Calculated properties

The recoil ejection of Hf from the surface of fluorinated monoclinic HfO2(001), with 7.6 bridging F per nm² (kick along the outward normal to the Hf atom, which has 4 Hf-O and 2 Hf-F bonds to the surface and lies 1.13 Å below the highest atom, 1.06 nm² cell at 0 K, one trajectory after a recoil of 17.35 eV) was studied in r²SCAN molecular dynamics (remark: may be off, as the trajectory didn't conserve energy well), where its magnetic moment within the Hf's atomic spheres (at 13.72 fs) equals 0.00 μB, its magnetic moment within the Hf's atomic spheres (at 25.44 fs) equals 0.00 μB, its magnetic moment within the Hf's atomic spheres (at 41.09 fs) equals 0.00 μB, its magnetic moment within the Hf's atomic spheres (at 58.63 fs) equals 0.00 μB, its magnetic moment within the Hf's atomic spheres (at 76.63 fs) equals 0.00 μB and its magnetic moment within the Hf's atomic spheres (at 103.55 fs) equals 0.00 μB.